Ag3Bi (Pmm2) by DFT (LDA) (remark: doubtful: it includes the strain energy of another functional's geometry) -> ΔE_f 0.16 eV atom⁻¹